Calculated properties

native cobalt oxide, modelled as wurtzite CoO(0001) with 5.7 bridging OH/nm², full inhibitor layer of 3-hexyne (bound by hexyne + H* → C6H11*), 1.40 nm² supercell, coverage of 2.8 molecules/nm²
functional: r2SCAN+rVV10
remark: this layer may not form
mean C–Co bond distance between adsorbate and surface: 2.15 Å
mean C–O bond distance between adsorbate and surface: 1.31 Å
mean net Bader charge of the largest adsorbed fragment per molecule: 0.61 e
dipole moment change per cell with respect to the uninhibited surface (positive end outward = positive): 0.16 e Å